| formula | symmetry | system | method | remark | top optical phonon [cm-1] |
|---|---|---|---|---|---|
| Mg5Y | Cmmm, #65 | - | MEAM (force field) | without LO-TO splitting | 224 |
| TaAg2In | P2/m, #10 | - | r2SCAN meta-GGA | without LO-TO splitting | 174 |
| MgTaN2 | R-3m | - | HISS | without LO-TO splitting | 737 |
| InHfF5 | Imm2, #44 | - | SevenNet-0 (machine-learned potential) | doubtful; without LO-TO splitting | 575 |
| NiAs-type NbS | P63/mmc | - | DFT-LDA | without LO-TO splitting | 408 |
| CuAs3O8 | C2/m, #12 | - | r2SCAN meta-GGA | without LO-TO splitting | 941 |
| InAl2P3 | I-4m2 | +2% uniaxial strain along [001] | r2SCAN meta-GGA | without LO-TO splitting | 441 |
| HfZrB4 | P6/mmm, #191 | - | PET-OMAD-S (machine-learned potential) | without LO-TO splitting | 750 |
| Au2CuZn | P4/mmm, #123 | - | MACE-MPA-0 (machine-learned potential) | doubtful: it relaxed to a cell whose proportions differ from the given one's by over 8%; without LO-TO splitting | 154 |
| HfZrO4 | Pmmn | +2.25% shear strain between [010] and [100] | DFT (PBEsol) | without LO-TO splitting | 658 |
| CoB | Pnma, #62 | -3% isotropic strain within the (010) plane | DFT (PBEsol) | without LO-TO splitting | 718 |
| Hf3NbPd8 | C2/m, #12 | at the lattice parameters of NbV3Pd8 | DFT (PBEsol) | without LO-TO splitting | 270 |
| TaVPt6 | Cmmm, #65 | - | r2SCAN meta-GGA | without LO-TO splitting | 196 |
| InGaAl3Sb5 | R3m, #160 | - | DFT (PBEsol) | without LO-TO splitting | 322 |
| OsTlOCl4 | C2/m, #12 | +2% isotropic strain within the (100) plane | rVV10 | without LO-TO splitting | 612 |
| Au2InZn3 | P-4m2, #115 | - | MACE-MPA-0 (machine-learned potential) | without LO-TO splitting | 149 |
| Mg3HgS4 | Cmmm, #65 | shear strain of +1.8% between the [100] and [010] directions | HSE06 hybrid DFT | without LO-TO splitting | 321 |
| Ga2AlBP4 | Amm2, #38 | uniaxially strained by -3% along [010] | r²SCAN+D4 | without LO-TO splitting | 646 |
| Mn3Pb | P6_3/mmc, #194 | - | MACE-MPA-0 (machine-learned potential) | without LO-TO splitting | 159 |
| Ag2InAlS2Se2 | P1 | - | r2SCAN meta-GGA | without LO-TO splitting | 422 |
| B2NP | R3m, #160 | -0.75% isotropic strain within the (0001) plane | SevenNet-l3i5 (machine-learned potential) | without LO-TO splitting | 1037 |
| Ag2ZnHfTe4 | I-4, #82 | - | SevenNet-l3i5 (machine-learned potential) | without LO-TO splitting | 166 |
| MnPt2Ga | P4/mmm, #123 | - | DFT (PBEsol) | not the ground state; without LO-TO splitting | 225 |
| Y3Pt2CuAl3 | P-62m | - | MACE-MPA-0 (machine-learned potential) | without LO-TO splitting | 245 |
| Na2Mg2Si2O7 | P-31m | - | DFT (PBEsol) | without LO-TO splitting | 1076 |
| Ti2CuPdAl2 | C2/m, #12 | - | SevenNet-0 (machine-learned potential) | without LO-TO splitting | 430 |
| Ca3GeO5 | P-43m, #215 | - | r2SCAN meta-GGA | without LO-TO splitting | 789 |
| PdAl2 | Fm-3m | +3.6% biaxial strain in the (001) plane, other dimensions held | optB88-vdW | without LO-TO splitting | 251 |
| WMo2AlC2 | P6_3/mmc, #194 | - | SevenNet-0 (machine-learned potential) | without LO-TO splitting | 586 |
| HfZr3Zn2 | P4mm, #99 | - | PET-OMat-S (machine-learned potential) | without LO-TO splitting | 187 |
| In4N2PSb | P3m1 | -3% biaxial strain in the (0001) plane, other dimensions held | GAM | without LO-TO splitting | 489 |
| In2PBi | R3m, #160 | - | r2SCAN meta-GGA | doubtful: differences from other cells or methods may come from unequal k-meshes, smearings or other settings; without LO-TO splitting | 308 |